Formula, Space group, Method, Result
Sr2Ag3Sn, Pmc21, r²SCAN, elastic constant C44 18.8 GPa; elastic constant C55 11.8 GPa; elastic constant C66 19.7 GPa
CoZnF₆, No. 163, r²SCAN+U, theoretical band gap E_g 2.01 eV